Sn2Ge3Se5 [Immm], -3% biaxial strain in the (001) plane by r2SCAN → lattice parameter along the a axis 3.950 Å, b 5.623 Å, c lattice constant 20.93 Å, D_calc 6.073 g/cm³, mean nearest-neighbour (NN) spacing 2.805 Å, smallest first-neighbour distance of germanium 2.796 Å